First-principles data

1. ferroelectric orthorhombic HfO<sub>2</sub>, In substituting for Hf, charge -2, spin 1/2, about C1 symmetry, nucleus: O with 2 Hf at 2.03 Å and 1 In at 2.15 Å, 2.15 Å from the atom with the most spin: DD-PBE0 on HSE06 geometries (remark: this charge is never the stable one; the electron may be partly the host's own) isotropic ¹⁷O hyperfine coupling a -109 MHz, axial ¹⁷O hyperfine coupling b (A∥ = a + 2b) -8.69 MHz, quadrupole coupling eQVzz/h of ¹⁷O 1.77 MHz, net spin on the atom (in its Voronoi cell) 0.070 electrons
2. α-Al<sub>2</sub>O<sub>3</sub> [R-3c, No. 167], Cr substituting for Al, charge +1, spin 1, about C1 symmetry, nucleus: O with 1 Cr at 1.84 Å and 3 Al at 1.89 to 2.04 Å, 1.84 Å from the atom with the most spin: HSE06 hybrid DFT isotropic ¹⁷O hyperfine coupling a 3.18 MHz, axial ¹⁷O hyperfine coupling b (A∥ = a + 2b) -3.40 MHz, quadrupole coupling eQVzz/h of ¹⁷O -2.81 MHz, field-gradient asymmetry η 0.48, net spin on the atom (in its Voronoi cell) 0.004 electrons, net s spin on the atom (in its PAW sphere) -0.001 electrons
3. monoclinic ZrO2 [P21/c], Mn on Zr's site, charge +1, spin 2, about C1 symmetry, nucleus: O with 1 Mn at 1.83 Å and 2 Zr at 2.13 to 2.20 Å, 1.83 Å from the atom with the most spin: HSE06 hybrid DFT isotropic ¹⁷O hyperfine coupling a -3.03 MHz, axial ¹⁷O hyperfine coupling b (A∥ = a + 2b) -5.18 MHz, quadrupole coupling eQVzz/h of ¹⁷O -4.19 MHz, field-gradient asymmetry η 0.25, net spin on the atom (in its Voronoi cell) 0.099 electrons, net s spin on the atom (in its PAW sphere) 0.002 electrons